{"formula": "hydroxylated α-Al₂O₃(0001) (15.3 bridging OH/nm²)", "case": "surface O atom (bonded to 2 Al, and to In of the adsorbate; level with the adsorbate-free surface's top heavy atom; one of 2 alike) beside the adsorbed product of the step O-H* + O-InMe2* → (O)2InMe* + CH4 (earlier: InMe3 binds at O-H and loses Me as CH4), adsorption density 0.73 nm⁻²", "xc": "r2SCAN+rVV10", "remark": "the product may have lower forms", "shortest O–Al bond [Å]": 1.77, "maximum bond distance r_max(O–Al) [Å]": 1.86, "substrate–adsorbate bond distance d(O–In) [Å]": 2.01}